Within MS2, C1 Nb1 Sn1 Ti1 in P-6m2, no. 187 is found to have a DOS within ~0.2 eV of EF of 0.568 states/eV per atom.
Within DFT (r2SCAN), Cr1 Mn2 Ru1 in Fm-3m, no. 225 (in the unit cell of CrMn2Ni) (remark: doubtful: a control may not isolate what it is meant to, or may not be quite as described) is found to have a DOS within ~0.2 eV of EF of 1.241 states/eV per atom, a mean magnitude of the group velocity on the Fermi surface of 2.474 10⁵ m/s, an electron spin polarization in an energy window around EF of 2.35 % and a maximum spin magnetic moment on a single atom of 3.484 Bohr magnetons.